| compound | symmetry | system | theory | result |
|---|---|---|---|---|
| LaCo₂Al₅ | Immm, no. 71 | - | r2SCAN meta-GGA | electrons per atom (filled shells, La 5d) 2.2; band centre from the Fermi level (filled shells, La 5d) -2.22 eV; electrons per atom (filled shells, La 4f) 0.2; band centre from the Fermi level (filled shells, La 4f) -1.34 eV; electrons per atom (filled shells, Co 3d) 8.1; band centre from the Fermi level (filled shells, Co 3d) -1.55 eV |
| CsCeP2S6 | P21/c | - | r2SCAN+rVV10 | electron density of states mass 18 m_e; effective density of conduction states at 300 K 2e+21 per cm³; distance to the next conduction band of its spin 0.00 eV; distance to the conduction bottom of the other spin 0.04 eV; hole density of states mass 21 m_e; effective density of valence states at 300 K 2.4e+21 per cm³ |
| ordered La₂In₀.₅Al₀.₅ | C2/m, no. 12 | - | r2SCAN meta-GGA | elastic constant (C46) -1.2 GPa |
| ZrPS | Immm, no. 71 | - | r2SCAN meta-GGA | bulk modulus 120 GPa |
| Fe2Zn | I4/mmm | - | r2SCAN meta-GGA | magnetisation 1.62 T; spin polarisation at Fermi level -48 % |
| Ba₂Au₂Al₆Ge₃ | I4mm, no. 107 | - | r2SCAN meta-GGA | bulk modulus 60 GPa |
| 12H-Na₂Ba₆Mn₂Ru₂O₁₇ | - | - | r2SCAN+U | mean Bader charge (Na) 0.88 e; mean Bader charge (Ba) 1.62 e; mean Bader charge (Mn) 1.94 e; mean Bader charge (Ru) 2.01 e; mean Bader charge (O) -1.14 e |
| CaPd₄Ag₂ | I4/mmm, no. 139 | - | r2SCAN meta-GGA | resistivity times mean free path along worst axis 21.8 ×10⁻¹⁶ Ω m² |
| La₁₂Co₅Ru | C2/m, no. 12 | - | r2SCAN+rVV10 | formation energy 0.03 eV/atom |
| Cs₂KGdCl₆ | Fm3̄m, no. 225 | - | r2SCAN+rVV10 | mean Bader charge (Cs) 0.90 e; mean Bader charge (K) 0.84 e; mean Bader charge (Gd) 2.09 e; mean Bader charge (Cl) -0.79 e |
| RbKAu₄P₂ | I4̄m2, no. 119 | - | r2SCAN + SOC | r2SCAN gap with the coupling 0.57 eV |
| In₆SnBi | P4/mmm, no. 123 | 119Sn Mössbauer resonance | r2SCAN meta-GGA | isomer shift against CaSnO3 or SnO2 (Sn) 2.79 mm/s; quadrupole splitting (Sn) -0.31 mm/s; field gradient Vzz (Sn) 3.70 ×10²¹ V/m²; field gradient's asymmetry (Sn) 0.00 |
| CuGaTe₄Cl₄ | P2₁/c, no. 14 | - | r2SCAN+rVV10 | hole mass (along b) 0.24 m_e |
| Sc₂Pd₉Bi | P4/mmm, no. 123 | - | r2SCAN meta-GGA | resistivity times mean free path along worst axis 52.0 ×10⁻¹⁶ Ω m² |
| K₂AtBr | R3̄m, no. 166 | - | r2SCAN+rVV10 | volume 40.3 Å³/atom |
| V₅B₂As | I4/mcm, no. 140 | - | r2SCAN meta-GGA | mean Bader charge (V) 0.90 e; mean Bader charge (B) -1.41 e; mean Bader charge (As) -1.66 e |
| Ba₂Pt₃AgBi₄ | P4̄m2, no. 115 | - | r2SCAN+rVV10 | colour CIELAB (L*) 71; colour CIELAB (a*) 0.00; colour CIELAB (b*) -3; colour CIELAB (C*) 3 |
| BaLa2PdO5 | P4/mbm | - | r2SCAN meta-GGA | field gradient Vzz (Ba) -5.52 ×10²¹ V/m²; field gradient's asymmetry (Ba) 0.00; quadrupole coupling size (Ba) 31.5 MHz; highest NQR line (Ba) 15.8 MHz; field gradient Vzz (La) 8.55 ×10²¹ V/m²; field gradient's asymmetry (La) 0.44 |
| FrCmS2 | R-3m | - | r2SCAN+rVV10 | sizes of spin moments (with spin-orbit coupling, Cm) 6.54 μB |
| In₄SnBi | Pmmn, no. 59 | - | r2SCAN meta-GGA | electrons per atom (filled shells, In 5s) 1.4; band centre from the Fermi level (filled shells, In 5s) -4.40 eV; electrons per atom (filled shells, In 5p) 1.6; band centre from the Fermi level (filled shells, In 5p) -3.68 eV; electrons per atom (filled shells, Sn 5s) 1.5; band centre from the Fermi level (filled shells, Sn 5s) -6.59 eV |
| CeIr₂B₂ | Fddd, no. 70 | - | r2SCAN meta-GGA | unscreened plasma energy of free electrons 3.31 eV; least unscreened plasma energy over polarisations 2.66 eV; lowest plasmon 12.75 eV; sunlight absorbed by an opaque piece 52 %; daylight through a 10 nm film 35 %; width of hyperbolic range 0.00 eV |
| Ba3La3YSe8 | R-3m | - | r2SCAN+rVV10 | permittivity at 633 nm (ε1) 3.3; permittivity at 633 nm (ε2) 1.1 |
| LaMn₂SiC | Cmcm, no. 63 | - | r2SCAN meta-GGA | mean Bader basin volume (La) 19.7 Å³; mean Bader basin volume (Mn) 13.0 Å³; mean Bader basin volume (Si) 20.1 Å³; mean Bader basin volume (C) 14.2 Å³ |
| ordered Ba₀.₅Sr₀.₅Au₂ | P6/mmm, no. 191 | - | r2SCAN meta-GGA | field gradient Vzz (Ba) -2.32 ×10²¹ V/m²; field gradient's asymmetry (Ba) 0.00; quadrupole coupling size (Ba) 13.3 MHz; highest NQR line (Ba) 6.63 MHz; field gradient Vzz (Sr) 0.96 ×10²¹ V/m²; field gradient's asymmetry (Sr) 0.00 |